First-principles data

crystal, space group, system, method, result
Ge2PtS2Te2, "C2/m, No. 12", "2D form, 3 layers", LDA, calculated direct band gap 0.509 eV
Au3AgSn3 intermetallic, "R-3, No. 148", -, rev-vdW-DF2, electronic density of states near the Fermi level (within about 0.4 eV) 0.355 states/eV per atom